Compound, System, Functional, Remark, Result
the reaction CH3CH2OH* → CH2CH2OH* + H* on Mo(110) precovered with 2.3 (EtCp) per nm², 1.75 nm² cell, optB88-vdW//rev-vdW-DF2, the same calculation in rev-vdW-DF2 missed its lab check on clean surfaces' barriers, transition-state energy relative to the adsorbed reactant 0.91 eV; reverse Ea relative to isolated adsorbed products 0.92 eV; saddle-point energy with respect to the gaseous reactant 0.33 eV
amorphous indium-gallium oxide (2:1 In:Ga), "O atom (bonded to 3 In and 1 Ga; 2.57 Å from the defect) at interstitial H (charge +1; as a hydroxyl; nearest metals In at 2.4 Å, In at 2.4 Å, In at 3.0 Å, Ga at 3.1 Å and Ga at 3.1 Å)", r2SCAN, "not checked against measurements; a learned potential made the glass; without the cell's charged background, about 0.2 eV higher per unit of positive charge; with the core hole its sign may differ", "O 1s BE shift (initial state only) vs. mean O BE of the defect-free film -0.26 eV; O 1s BE shift (initial state only, same atom, defective minus pristine) 0.03 eV"
a-Si2N2O, "reaction Si-N + CH3OH → Si-OCH3 + H-N of one molecule with one Si-N bond, cleavage of one 1.72 Å bond selected for a low-lying TS, attacked Si coordinated to 1 O and 3 N, departing N to 3 Si at 87° and 122° relative to the cleaved bond", rev-vdW-DF2 on r2SCAN+rVV10 geometries, not checked against measurements; a learned potential made the glass, relative energy ΔE of the reactant complex (free gas + empty glass = 0) -0.03 eV
"Hf0.5Zr0.5O2:Gd,F (antipolar Pbca, Gd = 12.5% of cations, F = 6.25% of anions)", "relaxed lattice parameters and positions (zero stress), one Hf14Zr14Gd4O60F4 SQS, no configurational averaging", HSE06 on r2SCAN+rVV10 geometries, not checked against measurements, total energy relative to the ferroelectric orthorhombic phase (Pca21) -7.1 meV per formula unit
amorphous HfO2 with one added Pd atom, "q = +1, ensemble mean over amorphous models, lowest-energy site in each", r2SCAN, a learned potential made the glass, atoms-in-molecules (AIM) charge on Pd 0.54 e; spin moment of the whole cell (N↑ − N↓) 1 μ_B
"scandium and tungsten co-doped ZrO2, monoclinic P21/c polymorph, 12.5% and 6.25% of cation sites respectively", "relaxed lattice parameters and positions (zero stress), one Zr26Sc4W2O64 SQS, no configurational averaging", LDA, not checked against measurements, average high-frequency dielectric constant ε∞ 5.44
amorphous In2O3, "O atom (bonded to 3 In; 3.07 Å from the defect) at interstitial H (charge +1; as a hydroxyl; nearest metals In at 2.6 Å, In at 2.7 Å, In at 2.7 Å, In at 2.9 Å and In at 2.9 Å)", HSE06 on r2SCAN geometries, such values missed their lab check; a learned potential made the glass, electric quadrupole coupling constant C_Q of the O-17 nucleus 5.87 MHz
Sn/Ni(111) (single adatom), -, RPBE, the same calculation in r2SCAN+rVV10 missed its lab check on metal adatoms, energy of adsorption from the free atom (negative for stable adsorption) -3.676 eV